Compound & System & Theory & Central atom–ligand distance d(Pb–F) [Å] & Smallest angle subtended at lead by two bonded fluorine atoms [degrees] & Largest F–Pb–F bond angle [degrees] \\
\hline
gaseous PbF3 & name: lead trifluoride & ωB97X-D3(BJ) & 2.023 & 107 & 108 \\